Calculated properties

dimer-reconstructed Si(100)-(2×1) surface with each dimer atom capped by one H, etch step Cl2(g) → Cl (held as an anion, near the surface but with no covalent bond to it) + Cl (on its neighbour Si), with the surface's Si-Si parted (the first reaction of Cl2 near the Si-Si back bond of (*Si)2(*SiH)SiCl), periodic surface cell, 1.18 nm² in area / r2SCAN+rVV10 (remark: a structure isn't fully relaxed) / zero-point correction to the activation barrier from the adsorbed state: -0.02 eV / ZPE correction to the transition-state energy (vs. separated reactants): -0.01 eV / ΔZPE of adsorption before reaction: 0.01 eV / difference in zero-point vibrational energy between the product and the separated reactants: 0.01 eV
bare Pt(111), ordered monolayer of the phosphonic acid C12H27O3P (R-PO(OH)2 → RPO3* + H2, R = dodecyl) / BEEF-vdW on rev-vdW-DF2 geometries (remark: not checked against measurements; a small difference, which magnifies errors) / energy change per molecule added on taking the packing density from 3.75 to 4.28 per nm² (negative if energy is released): 0.7 eV / energy change per molecule added on taking the packing density from 4.28 to 5.00 per nm² (negative if energy is released): 1.7 eV
Al(CH3)3 adsorbed on Al/Co-terminated CoAl(110) precovered with 6.6 CO per nm², 0.91 nm² cell / optB88-vdW//rev-vdW-DF2 (remark: the same calculation in rev-vdW-DF2 missed its lab check on clean surfaces; an adsorbed state may be short-lived) / E_ads (negative if bound): -0.75 eV
H loss from adsorbed Si2H6 to give SiH3SiH2* and H* on the Ni/Si termination of NiSi(111) after preadsorption of 1.7 CH2CHCH2/nm², slab area 1.16 × 10⁻¹⁴ cm² per cell / harmonic transition-state theory on optB88-vdW//rev-vdW-DF2 (remark: the same calculation in rev-vdW-DF2 missed its lab check on clean surfaces' barriers; an adsorbed state may be short-lived; it may split as it lands) / log10 of the forward rate coefficient in s⁻¹ at 200 °C: 9.4 / log10 of the forward rate coefficient in s⁻¹ at 300 °C: 9.7 / log10 of the forward rate coefficient in s⁻¹ at 400 °C: 9.9
amorphous oxide with a metal composition of In:Ga:Zn = 2:1:3, Ga atom (bonded to 4 O at 1.82 to 1.88 Å), defect-free, melt-quenched sample 7 / HSE06 on r2SCAN geometries (remark: such values missed their lab check; a learned potential made the glass) / ⁷¹Ga quadrupolar coupling constant C_Q: -6.7 MHz
cubic BN (F-43m) with Si on 3.12% of the N sites (2.7×10²¹ cm⁻³), periodic array of neutral dopants, at the undoped r2SCAN lattice, site symmetry 3m, no spin-orbit coupling / HSE06 on r2SCAN geometries (remark: not checked against measurements; another form is close in energy, and other methods may prefer it) / E_V(doped) − E_V(undoped) with the host cores aligned: -0.426 eV / retained spectral weight at the valence band maximum (VBM): 69 % / projection of the VBM state onto Si: 2.7 % / exchange splitting of the valence band maximum (minority minus majority spin): 0.072 eV / energy shift of the bottom of the conduction band on doping, with the cores of the host atoms lined up: -0.008 eV / spectral weight P_Km(k) of the conduction band edge state: 96 %
gaseous SiCl3(NH3), name: amminetrichlorosilicon / binary-encounter-Bethe (BEB) theory on G0W0 levels//ωB97X-D3(BJ) (remark: not checked against measurements) / Maxwellian-averaged ionization rate coefficient at an electron temperature of 2 eV: 5.3e-16 m³/s / Maxwellian-averaged ionization rate coefficient at an electron temperature of 3 eV: 4.1e-15 m³/s / Maxwellian-averaged ionization rate coefficient at an electron temperature of 5 eV: 2.6e-14 m³/s / Maxwellian-averaged ionization rate coefficient at an electron temperature of 10 eV: 1.3e-13 m³/s
amorphous oxide with a metal composition of In:Ga:Zn = 1:2:1, O atom (bonded to 3 Ga and 1 Zn; to 3 Ga without the defect; 2.39 Å from the defect) at an O vacancy (charge +2; the missing O was bonded to 2 Ga and 2 Zn; nearest metals Ga at 2.1 Å, Zn at 2.2 Å, Zn at 2.5 Å, Ga at 2.6 Å and Ga at 3.4 Å) / HSE06 on r2SCAN geometries (remark: such values missed their lab check; a learned potential made the glass) / ¹⁷O QCC (C_Q): -4.32 MHz
Cu2Al3 (P-3m1), free-standing 2.99 nm thick (0001) film, 30 atomic layers, both faces Al-terminated and cut 0.95 Å above the next Cu layer / PBEsol on rescaled r2SCAN geometries (remark: run without spin, though it may be magnetic) / electronic density of states at the Fermi energy, N(E_F): 0.359 states/(eV atom)
Sr-doped wurtzite Zn0.67Mg0.33O with Sr on 16.7% of cation sites, zero stress, single Zn24Mg16Sr8O48 SQS, monodomain state / GGA-PBEsol (remark: the same calculation in r2SCAN+rVV10 missed its lab check) / d33 piezoelectric coefficient: 21.0 pm/V / d31 piezoelectric coefficient: -9.7 pm/V / d15 piezoelectric coefficient: -15.6 pm/V / substrate-clamped piezoelectric response d33,f along c: 9.62 pm/V
wurtzite indium mononitride (P63mc), substitutional hafnium impurity at the indium site, net charge +1 e / GGA-PBEsol (remark: the host's gap nearly or wholly closes in this functional) / Hf–N bond-stretching force constant (4 nearest N neighbours): 11.8 eV/Å²
free-standing (-111) slab of monoclinic (P21/c) ZrO2 with 6 cation layers, bare, defects per 44 Å²: 2 In on Zr and 1 V_O, dopant position: cation layer 1 (surface) / one-shot HSE06 on r2SCAN+rVV10 orbitals and geometries (remark: the same calculation in r2SCAN+rVV10 missed its lab check) / segregation energy of indium relative to the middle of the film, negative if favourable: -0.799 eV per In
initially bare a-HfO2 with 10.0 HCl adsorbed per nm², reaction HCl(g) → HCl(surface, split or whole), periodic surface cell, 1.20 nm² in area / RPBE//r2SCAN+rVV10 (remark: not checked against measurements; a rebuilt layer, which a real surface needn't reach; one patch of a glass that a learned potential made) / mean ΔE_rxn from zero up to this coverage: -0.66 eV / coverage-averaged reaction energy, 7.5 nm⁻² → this coverage: -0.37 eV
indium zinc oxide (amorphous, 1 In per 2 Zn), Zn atom (with a share of the trapped electrons; neighbours O at 1.95, 1.96 and 2.01 Å; nearest metal In at 2.65 Å; 2.09 Å from the defect) at an O vacancy (charge 0; the missing O was bonded to 2 In and 2 Zn; nearest metals In at 1.7 Å, Zn at 2.1 Å, Zn at 2.4 Å, In at 2.6 Å and Zn at 3.2 Å) / HSE06 ΔSCF on r2SCAN geometries (remark: not checked against measurements; a learned potential made the glass; it may ionize in a larger cell) / Zn 2p core-level shift (CLS) from the mean Zn binding energy in the pristine film: -0.22 eV
indium gallium oxide (amorphous, 1 In per 2 Ga), O atom (bonded to 3 In and 1 Ga at 1.88 to 2.51 Å), defect-free, melt-quenched sample 3 / r2SCAN meta-GGA (remark: such values missed their lab check; a learned potential made the glass; the sign means little, as η is near 1) / ¹⁷O QCC (C_Q): -1.91 MHz / EFG asymmetry parameter η: 0.96
4H-carborundum, fluorine interstitial complexed with a substitutional fluorine impurity at the carbon site, C(k) site, total magnetization 0 μ_B (q = +2) and 1 μ_B (q = +1) / HSE06 hybrid DFT / (2+/+) thermodynamic transition level above the valence band edge: 2.29 eV / (2+/+) thermodynamic transition level below the conduction band edge: 0.85 eV